DFT results

[DFT-PBE] Li₂BiNbO₆ [Amm2], -1.5% uniaxial strain parallel to [010] (remark: doubtful: the gap is so narrow that the bands may be inverted): electron effective mass m* = 0.66 m₀
[DFT-PBE] lanthanum tritelluride, two-dimensional crystal: calculated Eg = 0.00 eV
[DFT-PBEsol] B11 TiCu: unit-cell parameter a = 3.076 Å, c-axis lattice parameter = 5.843 Å, crystallographic density Dx = 6.690 g/cc, average nearest-neighbour interatomic distance = 2.565 Å; vs expt.: a = 3.107, c = 5.919 Å (γ, B11); TiCu (amorphous): density 6.25 g/cm³
[DFT-PBEsol] MnPd₂Cu [Fm3̄m]: magnetic moment per atom = 1.12 μ_B/atom